PBEsol predicts that TlGeSbBr$_6$ (P312, no. 149) has a bulk modulus of 16 GPa.
HSE06 predicts that the (100) surface of HfNb2Ga2 (P4/mbm) (7.0 Å film) has a calculated bandgap energy of 0.00 eV.
HSE06 predicts that a (010)-oriented surface of NaLiTe (Pnma, no. 62) (film 4.6 angstroms in thickness) has a calculated bandgap energy of 2.75 eV.
RS-DDH gives Ga substituting for Sn in TlSnCl3 (R-3) (1 in 6) (remark: doubtful) a calculated largest gap near E$_F$ of 2.004 eV.
PBEsol predicts that Sr$_2$PdZnAl$_6$ (R$\bar{3}$, no. 148) has an electronic density of states near the Fermi level (within about 0.4 eV) of 0.293 states/eV per atom.
MACE-MPA-0 (machine-learned potential) gives IrRu3Cu2 (P-3m1) a stiffness matrix element C44 of 90.81 GPa, a highest Γ-point phonon frequency of the simulation cell of 214.7 cm-1, an isotropic Poisson ratio (VRH) of 0.288, an aggregate compressional wave velocity V$_P$ of 5.598 km s⁻¹, a polycrystalline shear wave velocity of 3.054 km s⁻¹ and an elastic-constant Debye temperature T$_D$ of 424.8 K.
PBEsol predicts that NbSnS$_3$Se (Ima2, no. 46) has an average volume per atom of 23.5 Å³/atom.
PBEsol predicts that a (001) film of RuIr$_3$Co (thickness t ≈ 10 Å (ordered-cell indices), Ni substitution at the outermost Ir sites) has a net magnetic moment μ of 0.20 μ_B/atom.